{"formula": "Al(CH2CHCH2)Cl2 adsorbed on the Al/Rh-terminated RhAl(110) surface", "xc": "detailed balance with unit sticking on RPBE//rev-vdW-DF2", "remark": "the same calculation in rev-vdW-DF2 missed its lab check on binding energies", "log10 of the thermal desorption rate constant k_des in s⁻¹ at 200 °C": 8.1, "log10 of the thermal desorption rate constant k_des in s⁻¹ at 300 °C": 10.0, "log10 of the thermal desorption rate constant k_des in s⁻¹ at 400 °C": 11.3}
{"formula": "AlI3 adsorbed on Al/Co-terminated CoAl(110)", "xc": "detailed balance with unit sticking on optB88-vdW//rev-vdW-DF2", "remark": "the same calculation in rev-vdW-DF2 missed its lab check on binding energies; an adsorbate has partly split", "log10 of the thermal desorption rate constant k_des in s⁻¹ at 200 °C": -17.4, "log10 of the thermal desorption rate constant k_des in s⁻¹ at 300 °C": -11.4, "log10 of the thermal desorption rate constant k_des in s⁻¹ at 400 °C": -7.2}